Simulation summary

Cu2HfSn [Fm-3m, cubic] | r2SCAN meta-GGA | modulus of rigidity (G) 30 GPa | elastic modulus 85 GPa